Calculated properties

1. ordered Mg0.75Zn0.25S in I-42m: GGA-PBEsol total (electronic + ionic) dielectric constant 7.2
2. aluminum tetraoxycarbide (Al4CO4) in I-4: GGA-PBEsol total (electronic + ionic) dielectric constant 6.7
3. Hf2ZrGeO8 in I-4: r²SCAN+D3(BJ) total (electronic + ionic) dielectric constant 21.9
4. KGaGeS4 in I-4: r²SCAN+D3(BJ) total (electronic + ionic) dielectric constant 7.3
5. CdZn4S4Se in R3m: GGA-PBEsol (remark: doubtful) total (electronic + ionic) dielectric constant 9.7
6. Na2Be2SbAs in P-6m2, superlattice period 1 + 1: GGA-PBEsol (remark: doubtful) total (electronic + ionic) dielectric constant 13.9
7. magnesium selenate (MgSeO4) in I-4, -1.5% (001) biaxial strain: r2SCAN meta-GGA total (electronic + ionic) dielectric constant 3.6
8. Sr3GeO5 in P-43m: GGA-PBEsol total (electronic + ionic) dielectric constant 11.0
9. pyrochlore Lu2Hf2O7 in Fd-3m: GGA-PBEsol total (electronic + ionic) dielectric constant 57.5
10. Mg4STe3 in Cm: GGA-PBEsol total (electronic + ionic) dielectric constant 8.0
11. Cs2MgSiS4 in I-42m: GGA-PBEsol total (electronic + ionic) dielectric constant 7.7
12. MgCd2Zn2Se5 in Imm2: GGA-PBEsol (remark: doubtful) total (electronic + ionic) dielectric constant 10.1
13. Ba2La2O2Se2S in C2/m: r2SCAN meta-GGA total (electronic + ionic) dielectric constant 15.0
14. Al2TeSe4 in I4/m, -2% uniaxial strain along [110]: GGA-PBEsol total (electronic + ionic) dielectric constant 17.2
15. Al4Sn2TeS in I-4: GGA-PBEsol (remark: doubtful) total (electronic + ionic) dielectric constant 17.0
16. AlBiO3 in C2/m: r2SCAN meta-GGA total (electronic + ionic) dielectric constant 20.2; vs measured: AlBiO3 (rhombohedral, R3c): static permittivity 94.2 (ceramic, 298 K)
17. AlIn2AuO6 in P-1: GGA-PBEsol total (electronic + ionic) dielectric constant 16.8
18. BaMg2SeS2 in Immm: GGA-PBEsol total (electronic + ionic) dielectric constant 14.9
19. Sr2SeF2 in I4/mmm: r2SCAN meta-GGA total (electronic + ionic) dielectric constant 11.7
20. LiInSSe in I212121, +3% uniaxial strain parallel to [100]: r2SCAN meta-GGA total (electronic + ionic) dielectric constant 8.0
21. MgCd2ZnTe4 in Cm: GGA-PBEsol (remark: doubtful) total (electronic + ionic) dielectric constant 10.5
22. In2GaAlSb2P2 in P1: r2SCAN meta-GGA (remark: doubtful) total (electronic + ionic) dielectric constant 13.8
23. Ga2SiO5 in Pnnm: GGA-PBEsol total (electronic + ionic) dielectric constant 9.1
24. SrFI in P4/nmm: r2SCAN meta-GGA total (electronic + ionic) dielectric constant 6.9